Calculated properties

Within AFQMC, monoclinic InSbS (space group C2/m, monoclinic) is found to have a crystal binding energy relative to isolated atoms of 3.247 eV/atom.
Within HSEsol, orthorhombic CoHf2N (space group Cmcm, orthorhombic) is found to have a theoretical bandgap energy of 0.00 eV.
monoclinic Ge2TiCl8 (space group C2/m, monoclinic) was studied in r²SCAN+rVV10 (remark: without LO-TO splitting), where its ω_max(Γ) equals 331 1/cm.
Within r2SCAN, tetragonal Al4Cu3Rh (space group P4/mmm, tetragonal) is found to have a lowest ω_opt(Γ) (< 0 if imaginary) of 96.43 1/cm.
Within vdW-DF2, tetragonal Pt3LaP (space group P4mm, tetragonal) is found to have a DOS within ~0.2 eV of EF of 0.764 states/eV per atom.
tetragonal GaMnV (space group I4mm, tetragonal) was studied in SCAN+rVV10, where its DOS within ~0.2 eV of EF equals 0.936 states/eV per atom and its average electron speed at the Fermi level equals 2.478 10⁵ m/s.
Within r²SCAN+SOC, orthorhombic ordered Cd0.5Hg0.5S0.5Te0.5 (space group Pmm2, orthorhombic) is found to have a heat of formation of -0.46 eV/atom.
HfZr3Se6Te2 (space group P3m1) was studied in LDA (remark: doubtful: it includes the strain energy of another functional's geometry), where its heat of formation equals -1.25 eV/atom.
rhombohedral Fe2LiIO6 (space group R3, rhombohedral) was studied in r2SCAN, where its lowest ω_opt(Γ) (< 0 if imaginary) equals 101.3 1/cm.
Within PBEsol, Sr6In2GaSi3 (space group C2) is found to have a DOS within ~0.4 eV of EF of 0.472 states/eV per atom, a G_Hill of 27.03 GPa, an E_Hill of 65.64 GPa, an ω_max(Γ) of the simulation cell of 253.0 1/cm, an energy of mixing ΔE_mix (reference states: Sr2InSi and Sr2GaSi, both in space group Amm2) of 2.835 meV per atom and a Hill-averaged Poisson ratio of 0.214.
Within optB86b-vdW, orthorhombic InZr3 (space group Pmmm, orthorhombic) is found to have a DOS within ~0.2 eV of EF of 1.186 states/eV per atom.
orthorhombic Mo3TaTi2 (space group Cmmm, orthorhombic) was studied in EAM (force field), where its lowest ω_opt(Γ) (< 0 if imaginary) equals 93.43 1/cm.
rhombohedral Zn3Hg2Cd2Te7 (space group R3m, rhombohedral) was studied in SOGGA, where its theoretical Eg (direct) equals 0.214 eV.
tetragonal Sn3CuBa (space group I4mm, tetragonal) was studied in r2SCAN, where its volume per atom equals 26.9 Å³/atom.
Within PET-OMAD-S (machine-learned potential), monoclinic ordered Cd0.25Mg0.75Se0.5S0.25Te0.25 (space group Cm, monoclinic) is found to have a lowest ω_opt(Γ) (< 0 if imaginary) of 46.59 1/cm.
Within HSE06, monoclinic ThAg2Rb2O4 (space group C2/m, monoclinic) is found to have a mass per unit volume of 6.341 g/cc, an average nearest-neighbor distance ⟨dNN⟩ of 2.214 Å, a unit-cell edge length a of 13.35 Å, a cell length b of 3.825 Å, a length of lattice vector c of 9.715 Å and a β angle of the conventional unit cell of 133.9 degrees.
Within rVV10, monoclinic ReTaHf2S4Se4 (space group C2/m, monoclinic) (remark: without LO-TO splitting) is found to have an ω_max(Γ) of 320 1/cm.
cubic ordered FrBa0.5Sr0.5F3 (space group Fm-3m, cubic) was studied in r2SCAN, where its volume per atom equals 23.9 Å³/atom.
Within LDA, KCu3S2 (space group P-3m1) (remark: doubtful: it relaxed to a cell whose proportions differ from the given one's by over 8%) is found to have a heat of formation of -0.46 eV/atom.
Within mBEEF, trigonal Ru9MoNb2 (space group P-3m1, trigonal) is found to have a volume per atom of 14.1 Å³/atom.
Within HSE06, orthorhombic MnHgBeTe3 (space group Imm2, orthorhombic) (remark: not the ground state) is found to have a net spin moment of 0.83 μB per atom.
cubic TaTiBa2O6 (space group Fm-3m, cubic) was studied in LDA, where its volume per atom equals 12.7 Å³/atom.
Within PBEsol, tetragonal ordered Cd0.5Zn0.5SiP2 (space group I-4, tetragonal) is found to have a B0 of 87 GPa.
Within r2SCAN, tetragonal SnNiAg2 (space group P4/mmm, tetragonal) is found to have a DOS within ~0.2 eV of EF of 0.454 states/eV per atom, an average electron speed at the Fermi level of 7.297 10⁵ m/s, an intraband plasma frequency ωp (isotropic average) of 6.707 eV, an in-plane Drude plasma frequency of 7.041 eV, a c-axis unscreened plasma energy of 5.984 eV and a mean ρ0 × λ over crystal directions of 9.044 10⁻¹⁶ Ω m².